- clean Cu(111) vs. amorphous SiO₂ with 4.1 OH/nm², initial uptake of bis(cyclopentadienyl)dihydridomolybdenum with no inhibitor, p_precursor = 10 Pa: transition-state theory on r²SCAN+rVV10 (no better than guessing on published processes) (remark: this method missed its lab check on sticking probabilities; first steps on ideal surfaces, not a film's selectivity; one patch of a glass that a learned potential made; the slab has a lower form; this approach missed its lab check on selectivity; uptake on Cu(111) may be too high; uptake on SiO2 may be too high) log10 of the uptake rate ratio of Cu(111) to SiO₂ at 350 °C 6.5